Simulation summary

Task: estimate the HSE06 on r2SCAN geometries result for an O vacancy holding one H (charge 0; as H on metal; the missing O was bonded to 3 Ga and 1 Zn; nearest metals Ga at 1.6 Å, Ga at 1.9 Å, Ga at 2.0 Å, Zn at 2.6 Å and Ga at 3.5 Å) in a-GaZnO (Ga:Zn = 5:1) (remark: not checked against measurements; a learned potential made the glass; this form is never the stable one in HSE06).
Answer: standard deviation of the whole ESR pattern from In, Ga and H hyperfine splittings 85.9 mT, standard deviation of the whole ESR pattern from In, Ga and H hyperfine splittings (without the nucleus that adds most) 25.0 mT and participation ratio of the spin (as a share of a cell of about 170 atoms) 0.036

Q: What does HSE06 on r2SCAN geometries give for an O vacancy with one H 4.0 Å away (charge 0; as H on metal; the missing O was bonded to 3 In and 1 Ga; the metals nearest to the vacant site are In at 1.8 Å, In at 1.9 Å, In at 2.5 Å, In at 3.3 Å and In at 3.4 Å) in amorphous In-Ga-Zn oxide (In:Ga:Zn = 4:1:1) (remark: not checked against measurements; a learned potential made the glass; it may ionize in a larger cell; this form is never the stable one in HSE06)?
A: The standard deviation of the whole ESR pattern from In, Ga and H hyperfine splittings is 258.3 mT, the standard deviation of the whole ESR pattern from In, Ga and H hyperfine splittings (without the nucleus that adds most) is 176.1 mT and the participation ratio of the spin (as a share of a cell of about 170 atoms) is 0.049.